Calculated properties

Compound, Symmetry, System, Method, Remark, Result
K2NiInF7, Ima2, -, PBE+U, -, lattice constant a 10.97 Å; lattice constant b 8.223 Å; lattice constant c 7.781 Å
SnZrBa2O6, "P4/mmm, #123", -, DFT (PBEsol), without LO-TO splitting, highest zone-center phonon 704 cm-1
La2TiGaO6, P4/mmm, at 5 GPa, r2SCAN+rVV10, doubtful, spin polarisation near the Fermi level 66.94 %
Mg3Zn5Te8, Pmm2, Pmm2 order with 25% unlike pairs, DFT (PBE), doubtful: it includes the strain energy of another functional's geometry, energy relative to the Pmm2 order with 54% unlike pairs -5.785 meV/atom
BaSrTi2O6, Amm2, -4.5% uniaxial strain along [001], rigid-ion Morse (force field), doubtful, "energy relative to the unstrained cell 21.67 meV/atom; uniaxial stress, positive in tension -12.77 GPa"
GeSi3O8, P2/m, +3% uniaxial strain along [100], PET-MAD-S 1.6 (machine-learned potential), -, "energy relative to the unstrained cell 6.402 meV/atom; uniaxial stress, positive in tension 8.237 GPa"
VTaN2, "Pmm2, #25", -, PET-OMat-S (machine-learned potential), -, volume 9.8 Å³/atom
Pt2GeSi, "Pmma, #51", (001) plane strained biaxially by +3%, DFT (PBE), -, volume 16.3 Å³/atom